{"compound": "IrPtGe2", "space_group": "Pmn2_1", "method": "r2SCAN", "bulk modulus B_0 [GPa]": 182}
{"compound": "Pb2UO5", "space_group": "Immm", "system": "(011) surface", "method": "band alignment (HSE06, as a correction to r²SCAN+rVV10)", "HER driving force of conduction-band electrons at pH 7 from HSE06 [eV]": 0.97, "VBM offset below the O₂/H₂O redox level at pH 7 (HSE06) [eV]": 0.99, "lower of the HER and OER driving forces at pH 7 for the most stable facet (HSE06) [eV]": 0.97}
{"compound": "ThRu2P2(101) slab", "space_group": "Pnma", "method": "r2SCAN", "remark": "may be polar", "surface formation energy [J/m^2]": 1.6}
{"compound": "Ca18OsO19", "space_group": "R-3", "method": "HSE06", "calculated band gap in the presence of spin-orbit coupling [eV]": 2.96}
{"compound": "Ti4ON3(100) slab", "space_group": "Pm-3m", "method": "RPBE", "ΔE_H (RPBE) [eV]": 0.08}
{"compound": "TiNi2Cu", "space_group": "P6_3/mmc", "method": "r2SCAN", "net spin moment [Bohr magnetons per atom]": 0.1}
{"compound": "Ag3BiRu2(SO4)6", "space_group": "P-1", "method": "HSE06", "calculated energy band gap [eV]": 2.5}
{"compound": "MnCr2N3", "space_group": "P6_322", "method": "r2SCAN", "average volume per atom [Å^3/atom]": 9}
{"compound": "Mg4B6O13", "space_group": "I-43m", "method": "r2SCAN", "mass density [g cm⁻³]": 2.94, "energy relative to competing phases [meV per atom]": 19, "cohesive energy E_c [eV per atom]": 6.29}
{"compound": "Ti5Os8Sn3", "space_group": "Pm-3m", "method": "r²SCAN+rVV10", "mass density [g cm⁻³]": 14.45, "energy relative to competing phases [meV per atom]": 42, "cohesive energy E_c [eV per atom]": 6.94}
{"compound": "TiTa2ON4", "space_group": "Cmcm", "system": "(011) surface", "method": "r2SCAN", "surface formation energy [J/m^2]": 1.2}
{"compound": "chalcopyrite LiInTe2(110) slab", "space_group": "I-42d", "method": "r²SCAN+rVV10", "surface formation energy [J/m^2]": 0.4}
{"compound": "IrV3O9", "space_group": "P6_3/mmc", "method": "r²SCAN+U", "mass density [g cm⁻³]": 3.17}
{"compound": "BiCu2SbS4", "space_group": "P2_1/m", "method": "HSE06", "calculated energy band gap [eV]": 1.2}
{"compound": "BaSrAg4Si2S8", "space_group": "P222", "method": "r²SCAN+rVV10", "net spin moment [Bohr magnetons per atom]": 0.0}
{"compound": "Sc2TiN3(131) slab", "space_group": "C2/m", "method": "r2SCAN", "surface formation energy [J/m^2]": 1.4}